Crystal & Symmetry & System & Method & Remark & Result \\
\hline
PdAu3In2 & C2/m, #12 & Li(Au) (next to 8 Au, 3 In and 1 Pd), 1 in 18 & DFT-HSE06 & - & density of states within about 0.4 eV of the Fermi level 0.250 states/eV per atom \\
Ca2PtPd3Si4 & P-4m2, #115 & - & WC & - & density of states within about 0.4 eV of the Fermi level 0.460 states/eV per atom \\
Pt5NiCu6 & Immm, #71 & - & DFT-PBEsol & - & density of states within about 0.4 eV of the Fermi level 1.187 states/eV per atom; shear modulus (Hill average) 65.13 GPa; Young's modulus (Hill average) 177.9 GPa; Poisson's ratio (Hill average) 0.366; longitudinal speed of sound in a polycrystal 4.506 km/s; transverse speed of sound in a polycrystal 2.072 km/s \\
WNiGe & Pnma, #62 & - & WC & - & density of states within about 0.4 eV of the Fermi level 0.482 states/eV per atom \\
luberoite (Pt5Se4) & - & - & DFT-PBEsol & - & density of states within about 0.4 eV of the Fermi level 0.327 states/eV per atom \\
LaSc2Ga2 & Fmmm & - & DFT-r2SCAN & - & density of states within about 0.4 eV of the Fermi level 0.876 states/eV per atom \\
Sc4CNO2 & I4/mmm & neutral C vacancy, 40-atom cell & DFT (LDA) & - & density of states within about 0.4 eV of the Fermi level 0.225 states/eV per atom \\
TiMo3Se2Te6 & P3m1, #156 & Cl(Te) (site 1 of 6), 1 in 18 & DFT-HSE06 & doubtful: a missing or small moment may come from starting with too little spin, or none & density of states within about 0.4 eV of the Fermi level 0.303 states/eV per atom \\
Y8As3Te4Se & R-3m, #166 & V(Y)⁰ (next to 3 As and 3 Te), 32-atom cell & DFT-HSE06 & - & density of states within about 0.4 eV of the Fermi level 0.293 states/eV per atom \\
Sc4Ag2InAl & R-3m & neutral Sc vacancy (next to 4 Ag, 1 Al, 3 In and 6 Sc), 32-atom cell & DFT-PBEsol & - & density of states within about 0.4 eV of the Fermi level 0.867 states/eV per atom \\
Sr2Pd3InGe4 & C222, #21 & Sb(Ge) (site 2 of 3), 1 in 12 & MS0 & - & density of states within about 0.4 eV of the Fermi level 0.408 states/eV per atom \\
MnReFe4Al6 & C2/m, #12 & - & DFT-PBEsol & - & density of states within about 0.4 eV of the Fermi level 1.087 states/eV per atom; spin polarisation near the Fermi level -45.00 %; largest spin moment on one atom 2.468 μB \\
Mg3AuN & Pm-3m, #221 & - & DFT-HSE06 & - & density of states within about 0.4 eV of the Fermi level 0.267 states/eV per atom \\
Y3NiAl3Ge2 & P31m & - & MS-B86bl & - & density of states within about 0.4 eV of the Fermi level 0.438 states/eV per atom \\
Ca2Ag5Zn5 & Pmmm & Y substituting for Ca (next to 10 Ag and 8 Zn), 1 in 4 & DFT-HSE06 & - & density of states within about 0.4 eV of the Fermi level 0.389 states/eV per atom \\
La3Ni3Ge2 & Cmcm, #63 & - & optB88-vdW & - & density of states within about 0.4 eV of the Fermi level 0.823 states/eV per atom \\
Y4Co3NiSn2 & Cm, #8 & - & DFT-PBEsol & - & density of states within about 0.4 eV of the Fermi level 0.851 states/eV per atom; spin polarisation near the Fermi level -19.51 %; largest spin moment on one atom 0.746 μB; energy of mixing from Y2Ni2Sn and Y2Co2Sn in the Cmmm structure 7.803 meV/atom \\
Y3CuO & Cmcm, #63 & V(O)⁰, 30-atom cell & DFT (LDA) & - & density of states within about 0.4 eV of the Fermi level 0.851 states/eV per atom \\
Co3Ni & P63/mmc & W substituting for Ni, 1 in 6 & vdW-DF-cx & - & density of states within about 0.4 eV of the Fermi level 1.022 states/eV per atom; spin polarisation near the Fermi level -46.67 %; net spin moment of the cell 28.86 μB; largest spin moment on one atom 1.622 μB \\
Fe6Co5Pt & P-3m1, #164 & - & r²SCAN-L & - & density of states within about 0.4 eV of the Fermi level 0.793 states/eV per atom; spin polarisation near the Fermi level -67.44 %; largest spin moment on one atom 2.895 μB \\
Ag2CuAl2 & Imm2 & neutral Cu-on-Ag antisite (next to 6 Ag, 2 Al and 4 Cu), 35-atom cell & DFT-HSE06 & - & density of states within about 0.4 eV of the Fermi level 0.266 states/eV per atom \\
TaSi7C8 & Cm, #8 & Ta(Si)⁰ (site 7 of 7), 32-atom cell & HSEsol & - & density of states within about 0.4 eV of the Fermi level 0.173 states/eV per atom \\
ZrTaC2 & C2/m, #12 & V(Zr)⁰, 32-atom cell & DFT-PBEsol & - & density of states within about 0.4 eV of the Fermi level 0.236 states/eV per atom \\
Pt2BiSb & P-6m2, #187 & V(Sb)⁰, 32-atom cell & DFT-HSE06 & - & density of states within about 0.4 eV of the Fermi level 0.413 states/eV per atom \\